With r2SCAN+D3(BJ), we obtain for C11H12FAtN4O3 in P1 (remark: doubtful: the cell isn't fully relaxed) a calculated band gap of 3.1 eV. With DFT-PBEsol, we obtain for rhombohedral ordered Rb₀.₈Cs₀.₂H in R3̄m a volume of 27 Å³/atom. Calculations on tetragonal Ga₄BP₅ in I4̄m2 with hybrid DFT (HSE06) yield a calculated band gap of 1.4 eV. With DFT-PBEsol, we obtain for rhombohedral Al₇P₄As₃ in R3m a hole mass (harmonic mean over directions) of 0.376 m_e. With DFT (LDA), we obtain for tetragonal Fr₂AsOF₅ in I4mm (uniaxial strain ε = -1.6% along [110]) a volume of 20 Å³/atom. With PBEsol+DMFT, we obtain for cubic MnPtSn in F4̄3m (using the UPtSn cell parameters) a largest lasting moment of a d shell in the paramagnet of 4.163 μB and a largest instantaneous moment of a d shell of 4.231 μB. With r2SCAN+D3(BJ), we obtain for monoclinic C₁₃H₉BrN₂O₂Te in P2₁/c a formation energy of -0.1 eV/atom. With evGW0@r2SCAN, we obtain for triclinic C₁₆H₂Br₂F₁₀N₄ in P1̄ a calculated band gap of 4.9 eV. Calculations on rhombohedral BaCdPCl in R3m with PET-MAD-S 1.6 (machine-learned potential) yield a volume of 30 Å³/atom. With DFT (r2SCAN), we obtain for tetragonal Ti₅Co₄Al in P4/mmm (-3% (110) biaxial strain, out-of-plane dimension fixed) a calculated band gap of 0.0 eV. Calculations on tetragonal CsAgC₂ in P4₂/mmc with DFT (LDA) yield a formation energy of 0.5 eV/atom. Calculations on HfMnRhGe in F-43m with DFT (LDA) (remark: doubtful: the gap is so narrow that the bands may be crossed or inverted) yield a calculated band gap of 0.1 eV. With DFT (r2SCAN), we obtain for hexagonal AgCu₃Au₃In in P6̄m2 (at 3 GPa) a lattice constant a of 5.692 Å, a lattice constant c of 4.447 Å, a density of 13.36 g/cm³, a mean distance to the nearest neighbour of 2.758 Å, a shortest distance from Au to its first shell of neighbours of 2.750 Å and a longest distance from Au to its first shell of neighbours of 2.926 Å. With r2SCAN+rVV10, we obtain for triclinic C₁₈H₁₄O₂Se₂ in P1̄ (using the C₁₈H₁₄O₂S₂ cell parameters) a calculated band gap of 0.7 eV. Calculations on orthorhombic IrGe in Pnma (at 3 GPa) with DFT (LDA) yield a density of states within about 0.2 eV of the Fermi level of 0.538 states/eV per atom. With hybrid DFT (HSE06), we obtain for cubic ScB₃N₄ in P4̄3m (ordered P4̄3m structure) a calculated band gap of 4.2 eV.